formula & case & method & remark & result \\
\hline
clean (111) surface of copper & reaction Ru(PhEt)(Et-chd) → C16H21Ru* + H* (by C-H scission; Ru(PhEt)(Et-chd) = (1-ethyl-1,4-cyclohexadiene)(ethylbenzene)ruthenium), cell footprint 1.48 nm² & RPBE//r2SCAN+rVV10 & not checked against measurements & reaction energy with the products still adsorbed, referenced to the separated reactants 1.90 eV \\
α-cristobalite SiO$_2$(101) surface with 4.9 OCH$_3$ groups per nm² & Mo(CO)6 adsorbed, cell footprint 1.63 nm² & transition-state theory on optB88-vdW//r2SCAN+rVV10 & not checked against measurements; a lower, reacted state exists & log10[k$_{des}$,mol (s⁻¹)] at 150 °C 10.6; log10[k$_{des}$,mol (s⁻¹)] at 250 °C 11.8; log10[k$_{des}$,mol (s⁻¹)] at 350 °C 12.6 \\
amorphous HfO2 with 6.7 OH per nm² & butylsilane adsorbed, 1.19 nm² cell, gas at 10 Pa & transition-state theory on optB88-vdW//r2SCAN+rVV10 & not checked against measurements; one patch of a glass that a learned potential made & log10 θ$_{eq}$ of the intact molecule at 250 °C, neglecting reactions -4.6 \\
bare TiN(100) & reaction MoO2Cl2 → MoO2Cl* + Cl* at a full inhibitor layer of 1,2-ethanedithiol (bound by ethanedithiol → C2H5S2* + ½ H2; 3.4 per nm²), less one molecule per cell,, 1.78 nm² cell, gas at 10 Pa & transition-state theory on optB88-vdW//r2SCAN+rVV10 & not checked against measurements; an unconfirmed saddle; other bonds change too; the product can fall back, so it assumes a further step that takes 1 s; the reference layer relaxed to a lower form; with estimated vibrations & log10 of the net turnover frequency in s⁻¹ at 250 °C, neglecting competing reactions 4.2; log10 of the net turnover frequency in s⁻¹ at 400 °C, neglecting competing reactions 3.9; log10 of the net turnover frequency in s⁻¹ at 550 °C, neglecting competing reactions 3.6 \\
clean (110) surface of tungsten & Mo(C6H6)2 adsorbed on a full inhibitor layer of aniline (bound by aniline → C6H6N* + ½ H2; 2.7 per nm²), cell footprint 1.48 nm² & transition-state theory on rev-vdW-DF2//r2SCAN+rVV10 & not checked against measurements; a structure isn't fully relaxed; with estimated vibrations & activation energy for molecular desorption from the Arrhenius equation at 250 °C 0.56 eV; log10[k$_{des}$,mol (s⁻¹)] at 150 °C 9.8; log10[k$_{des}$,mol (s⁻¹)] at 250 °C 11.1; log10[k$_{des}$,mol (s⁻¹)] at 350 °C 11.9 \\
bare Ru(0001) & (tert-butylimido)tris(dimethylamido)tantalum adsorbed on a full inhibitor layer of butanethiol (bound by BuSH → C4H9S* + ½ H2; 5.7 per nm²), 1.57 nm² cell, gas at 10 Pa & transition-state theory on r2SCAN+rVV10 & not checked against measurements; with estimated vibrations & log10 θ$_{eq}$ of the intact molecule at 250 °C, neglecting reactions -9.5 \\